Simulation summary

Calculations on a VN(100) [Fm3̄m]/CdS(100) [F4̄3m] stack with r²SCAN+rVV10 with HSE06 band edges (remark: this method failed a lab check: a barrier's change between two metals on one substrate) yield an n-type SBH of -0.118 eV and a p-type SBH of 2.23 eV. With r²SCAN with HSE06 band edges, we obtain for Pt2Ge on CdSe(0001) (remark: this method failed a lab check: a barrier's change between two contacts on one III–V crystal; this method failed a lab check: a barrier's change between two nitrides or other such compounds on Si or Ge) an n-type SBH of 0.202 eV and a p-type SBH of 1.21 eV. Calculations on a TaNi₃(100) [Pmmn]/AlSb(111)B [F4̄3m] stack, lattice match 3 with r²SCAN+rVV10 with HSE06 band edges (remark: this method failed a lab check: a barrier's change between two metals on one substrate) yield an n-type SBH of 1.08 eV and a p-type SBH of 0.477 eV. With r²SCAN+rVV10 with HSE06 band edges, we obtain for Fm-3m Ir(100) on Pnma SrZrO3(010) (remark: this method failed a lab check: a barrier's change between two metals on one substrate) an n-type SBH of 2.44 eV and a p-type SBH of 2.87 eV. Calculations on Pd₂Si on top of GaAs(110) with r²SCAN with HSE06 band edges (remark: this method failed a lab check: a barrier's change between two contacts on one III–V crystal; this method failed a lab check: a barrier's change between two nitrides or other such compounds on Si or Ge) yield an n-type SBH of 0.725 eV and a p-type SBH of 0.501 eV. Calculations on TaS₂/1L-Sb₂Te₃ with r²SCAN+rVV10 with HSE06 band edges (remark: this method failed a lab check: a barrier's change between two contacts, against spectra) yield an n-type SBH of 0.582 eV and a p-type SBH of 0.152 eV. With r²SCAN+rVV10 with HSE06 band edges, we obtain for an Ir(100) [Fm3̄m]/AlN(101̄0) [P6₃mc] stack, lattice match 2 (remark: this method failed a lab check: a barrier's change between two metals on one substrate) an n-type SBH of 3.37 eV and a p-type SBH of 2.28 eV. Calculations on Sn on top of Ga₂AsSb(001) with r²SCAN with HSE06 band edges (remark: this method failed a lab check: a barrier's change between two contacts on one III–V crystal; this method failed a lab check: a barrier's change between two nitrides or other such compounds on Si or Ge) yield an n-type SBH of 0.124 eV and a p-type SBH of 0.287 eV.